Mn2SSe (R-3m), Sb substituting for Se, 1 in 7; r2SCAN meta-GGA (remark: doubtful: it includes the strain energy of another functional's geometry); substitution energy E_sub: 3.68 eV
trigonal InAlPSb (No. 156); PBE0; calculated largest energy gap near the Fermi level: 1.654 eV; calculated E_LUMO − E_HOMO: 1.654 eV